DFT results

With PBEsol, we obtain for S at the (10-13)[1-210] symmetric tilt grain boundary in hcp Ru (1.5 solute atoms per nm²) (remark: the same calculation in r2SCAN missed its lab check) a segregation energy from its most stable site in bulk Ru (negative if bound) (most stable site) of -1.35 eV.